Computed values

r²SCAN gives the (110) facet of Ag1 In2 Na1 S4 (space group Imma, #74) an ionization potential of 5.26 eV.